Simulation summary

Formula; Space group; Case; Functional; Remark; Result
MgS₂C₂O₆F₆; R3̄; -; SevenNet-l3i5+D3(BJ) (machine-learned potential); -; bulk modulus B_0 14 GPa
ordered Zr₀.₅Ti₀.₅Se₂; C2/m; neutral missing Se atom (next to 2 Ti and 1 Zr), 36-atom supercell; r2SCAN+D3(BJ); -; "average outward movement of the atoms coordinating the defect site 0.380 Å; largest displacement magnitude among host-lattice atoms 0.400 Å"
CsVSSe2; P-1; (010) surface, 13.1 Å film; r2SCAN+rVV10; -; electron affinity 2.87 eV
Sr₂Zn₃O₅; Immm; (010) facet, thickness t = 6.3 Å; HSE12s; doubtful: it includes the strain energy of another functional's geometry; surface energy σ 0.80 J/m2
Rb₂CaThSe₄; P2/m; La at the Th position, substituted fraction x = 1/4; DFT (r2SCAN); -; "calculated largest gap near E_F 2.599 eV; calculated HOMO-LUMO energy gap ΔE_HL 0.000 eV"
Sc₃Ir₂NiSn₃; P31m; -; DFT (PBEsol); -; N(E) within ~0.4 eV of E_F 0.346 states/eV per atom
Al₂NP; R3m; O at the N position, substituted fraction x = 1/7; r2SCAN+D3(BJ); -; "a 3.468 Å; lattice parameter c 17.22 Å; ⟨d⟩ from the doped site to its 4 NNs 2.137 Å; change in average atomic volume 1.007 %"
Zr3RuZn2; P-3m1; neutral B interstitial, 36-atom cell, from the pure elements; vdW-DF3-opt2; doubtful: it includes the strain energy of another functional's geometry; formation enthalpy -0.13 eV
SrNiPb₃; I4mm; -; PBEsol+DMFT; -; calculated E_g 0.00 eV
wolframite-type InVO₄; P2/c; Zn at the In position, substituted fraction x = 1/4; DFT (r2SCAN); -; "M_tot per cell 1 Bohr magnetons; largest local magnetic moment (spin contribution) 0.155 Bohr magnetons"
chalcopyrite CuGaS₂; -; Sn at the Ga position, substituted fraction x = 1/8; DFT (r2SCAN); doubtful; "M_tot per cell 0.111 Bohr magnetons; largest local magnetic moment (spin contribution) 0.019 Bohr magnetons"
Pb₂CdS₃; Imm2; (100) facet, thickness t = 4.2 Å; SCAN+rVV10; -; ionisation energy 5.34 eV
Cd₄Zn₂Se₅Te; Cm; -; hybrid DFT (HSE06); -; formation energy from the elements -0.74 eV/atom
SnGe5; P-4m2; -; r2SCAN+rVV10; -; N(E) within ~0.4 eV of E_F 0.049 states/eV per atom
ZrNiSi2; Cmcm; (001) surface, 7.6 Å film; HISS; -; N(E) within ~0.2 eV of E_F 0.271 states/eV per atom
PbSnS₂; P2₁/c; isolated sheet, 1 monolayer; evGW0@PBEsol; -; calculated lowest direct bandgap 2.820 eV
Ba₂IrPt₃Ge₄; P4̄m2; Sr at the Ba position, substituted fraction x = 1/8; DFT (r2SCAN); -; "a 4.418 Å; lattice parameter c 10.49 Å; ⟨d⟩ from the doped site to its 16 NNs 3.386 Å; change in average atomic volume -0.863 %"
Ga₂SeSTe; Cc; -; DFT (PBEsol); -; "polycrystalline transverse sound velocity 1.960 km s⁻¹; Debye temperature from elastic wave velocities 216.2 K"
InScO3; R3m; (11-20) surface, 5.1 Å film; hybrid DFT (HSE06); -; calculated lowest direct bandgap 3.543 eV
PbGe₂F₆; C2/m; -; OFR2; -; effective mass of electrons 0.77 m0
Au₄Si; C222₁; (001) facet, thickness t = 11.7 Å; rMS-RPBEl; -; N(E) within ~0.2 eV of E_F 0.304 states/eV per atom
Sb6S4Se2Te3; Cm; sheet, 1 layer; r2SCAN+D3(BJ); -; calculated lowest direct bandgap 0.965 eV
CaTi₂InGa₃; Fmm2; -; DFT (PBEsol); -; bulk modulus B_0 86 GPa
AgInSe2; R-3m; Bi substituting for Se, 3.85% Bi; DFT (PBEsol); -; "a 3.954 Å; lattice parameter c 19.43 Å; ⟨d⟩ from the doped site to its 6 NNs 2.952 Å; change in average atomic volume 1.204 %"